Simulation summary

With DFT-r2SCAN, we obtain for Ir4PdY5 (space group P4/mmm, no. 123) a DOS at EF with SOC of 0.35 per eV per atom. With DFT-r2SCAN, we obtain for BaIrRhZn (space group R3m, no. 160) a DOS at EF with SOC of 0.77 per eV per atom. With DFT-r2SCAN, we obtain for CuMg8Pt2 (space group Immm, no. 71) a DOS at EF with SOC of 0.34 per eV per atom and an E_coh (SOC) of 2.94 eV atom⁻¹. Calculations on Ba3Ge2Sn2 (space group Immm, no. 71) with DFT-r2SCAN yield a DOS at EF with SOC of 0.58 per eV per atom. With DFT-r2SCAN, we obtain for Cl6CuNa2Sn (space group R3, no. 146) a DOS at EF with SOC of 0.21 per eV per atom. With r²SCAN+rVV10, we obtain for HfSe4Sn (space group C2/m, no. 12) a DOS at EF with SOC of 0.14 per eV per atom. Calculations on Ag3Se2Te (space group P21/m, no. 11) with r²SCAN+rVV10 yield a DOS at EF with SOC of 0.37 per eV per atom. With DFT-r2SCAN, we obtain for In4Ga5Sn (space group P4/nmm) a DOS at EF with SOC of 0.42 per eV per atom. Calculations on ordered ScMg0.5Hg0.5 (space group Fm-3m, no. 225) with DFT-r2SCAN yield a DOS at EF with SOC of 0.74 per eV per atom. With DFT-r2SCAN, we obtain for CaIr4La (space group F-43m, no. 216) a DOS at EF with SOC of 0.95 per eV per atom and an E_coh (SOC) of 5.91 eV atom⁻¹. With DFT-r2SCAN, we obtain for Ir5Ta4 (space group I4/mmm, no. 139) a DOS at EF with SOC of 0.61 per eV per atom and an E_coh (SOC) of 7.54 eV atom⁻¹. Calculations on V4W3 (space group I4/mmm) with DFT-r2SCAN yield a DOS at EF with SOC of 1.05 per eV per atom and an E_coh (SOC) of 5.95 eV atom⁻¹. Calculations on YIrGa (space group Pnma) with DFT-r2SCAN yield a DOS at EF with SOC of 0.71 per eV per atom. With r²SCAN+rVV10, we obtain for CuMo6Te6 (space group C2, no. 5) a DOS at EF with SOC of 0.34 per eV per atom. Calculations on Al2Ba2Sb3 (space group C2/m, no. 12) with r²SCAN+rVV10 yield a DOS at EF with SOC of 0.22 per eV per atom. With r²SCAN+rVV10, we obtain for Au4Bi4Ca (space group I4/m, no. 87) a DOS at EF with SOC of 0.11 per eV per atom.